First-principles data

alpha-quartz SiO₂, Si-site vacancy, total magnetization (μB): 1 for q = -3, 0 for q = -4, metastable minimum for q = -3
functional: HSE06
remark: an unsure charge correction; such energies were too low in their lab check
vertical emission energy for radiative electron capture at charge state -3: 1.35 eV
vertical photoionisation energy for electron release from charge state -4: 3.69 eV
vertical emission energy for radiative hole capture at charge state -4: 4.13 eV
vertical hole photoionization energy of the defect in charge state -3: 6.47 eV

m-HfO₂, Cu at an interstitial site, total magnetic moment 0 μB for q = +3 and 1 μB for q = +2
functional: HSE06
remark: such energies were too low in their lab check
vertical emission energy for radiative electron capture at charge state +3: 4.02 eV

wurtzite GaN (P6₃mc, #186), substitutional Pt on the Ga site, total magnetic moment 1 μB for q = +2 and 2 μB for q = +1
functional: HSE06
remark: such energies were too low in their lab check
vertical emission energy for radiative electron capture at charge state +2: 2.25 eV
vertical hole photoionization energy of the defect in charge state +2: 0.97 eV

4H-SiC (P6₃mc, #186), substitutional Cu on the Si site, hexagonal Si site, spin moment 2 μB in charge state +1 and 3 μB in charge state 0
functional: r2SCAN
remark: the spin is unsure; one charge would lose its carrier to a band; such energies were too low in their lab check
vertical emission energy for radiative electron capture at charge state +1: 2.48 eV
vertical hole photoionization energy of the defect in charge state +1: 0.13 eV

Si-I, W at an interstitial site, total magnetic moment 1 μB for q = +1 and 0 μB for q = 0
functional: HSE06
remark: such energies were too low in their lab check
vertical emission energy for radiative electron capture at charge state +1: 0.69 eV
vertical photoionisation energy for electron release from charge state 0: 0.87 eV
vertical emission energy for radiative hole capture at charge state 0: 0.27 eV
vertical hole photoionization energy of the defect in charge state +1: 0.45 eV

β-Si3N4 (P63/m), Si on N's site next to a vacancy of N, on the N site with 3 Si neighbours at a mean 1.74 Å and the N site with 3 Si neighbours at a mean 1.74 Å, net spin 0 μB at charge 0 and 1 μB at charge -1, in a metastable form at charge 0
functional: r2SCAN
remark: one charge is never the lowest (negative U); such energies were too low in their lab check
vertical emission energy for radiative electron capture at charge state 0: 2.08 eV
vertical photoionisation energy for electron release from charge state -1: 3.44 eV
vertical emission energy for radiative hole capture at charge state -1: 1.55 eV
vertical hole photoionization energy of the defect in charge state 0: 2.91 eV

β-Ga₂O₃ (C2/m, #12), substitutional Li on the Ga site, Ga sublattice position coordinated by 4 O atoms, mean separation 1.84 Å, total spin magnetization 2 μB (charge state 0), 1 μB (charge state -1)
functional: HSE06
remark: such energies were too low in their lab check
vertical emission energy for radiative electron capture at charge state 0: 1.66 eV
vertical photoionisation energy for electron release from charge state -1: 3.90 eV